Simulation summary

According to DD-PBE0 on HSE06 geometries, interstitial Al in α-Al2O3 (space group R-3c) (charge -2, spin 1/2, about C3 symmetry, nucleus: O with 4 Al at 1.83 to 2.00 Å, 2.75 Å from the atom with the most spin, mean of 3 alike) (remark: the state is in doubt) has a Fermi contact hyperfine coupling a_iso of ¹⁷O of -2.23 MHz, a ¹⁷O anisotropic hfi parameter (A∥ − a)/2 of -0.54 MHz, a nuclear quadrupole coupling constant of ¹⁷O of 3.33 MHz and a site spin magnetisation (Voronoi-cell integration) of 0.003 electrons.